{"formula": "α-cristobalite SiO2(101) surface with 4.9 single silanol groups per nm²", "case": "surface O atom (bonded to Si, and to Mo of the adsorbate; 0.5 Å below the adsorbate-free surface's top heavy atom) beside the adsorbed product of the step O-MoCl4* + NH3 → O-MoCl3(NH2)* + HCl (earlier: MoCl5 binds at O-H and loses Cl as HCl), adsorbate coverage of 0.61 per nm²", "xc": "HSE06 ΔSCF on r2SCAN+rVV10 geometries", "remark": "its lab check passed, but had no case like this; the product may have lower forms", "O 1s core-electron binding energy (CEBE) from the adsorbate-free substrate's vacuum level on a scale anchored to one measured line [eV]": 538.34, "O 1s chemical shift referenced to the substrate's own O 1s line [eV]": 0.39}
{"formula": "surface-hydroxylated m-HfO2(-111) (2.3 OH_t and 2.3 OH_br per nm²)", "case": "surface O atom (bonded to 2 Hf, and to Ru of the adsorbate; 0.7 Å below the adsorbate-free surface's top heavy atom) beside the adsorbed product of the step O-H* + Ru(EtCp)(dmpd) → O-Ru(EtCp)* + Hdmpd (dmpd = 2,4-dimethylpentadienyl), adsorbate coverage of 0.76 per nm²", "xc": "HSE06 ΔSCF on r2SCAN+rVV10 geometries", "remark": "its lab check passed, but had no case like this; the product may have lower forms", "O 1s core-electron binding energy (CEBE) from the adsorbate-free substrate's vacuum level on a scale anchored to one measured line [eV]": 534.39, "O 1s chemical shift referenced to the substrate's own O 1s line [eV]": -0.80}
{"formula": "hydroxylated (0001) surface of α-Al2O3 with a bridging OH density of 15.3 nm⁻²", "case": "O atom (in C6H15O3Si; bonded to C and Si; accepting an H bond from O; one of 3 alike) of the adsorbed product of the step O-H* + Si(OEt)4 → O-Si(OEt)3* + EtOH, adsorbate coverage of 0.73 per nm²", "xc": "HSE06 ΔSCF on r2SCAN+rVV10 geometries", "remark": "its lab check passed, but had no case like this; the product may have lower forms", "O 1s core-electron binding energy (CEBE) from the adsorbate-free substrate's vacuum level on a scale anchored to one measured line [eV]": 536.82, "O 1s chemical shift referenced to the substrate's own O 1s line [eV]": 2.66}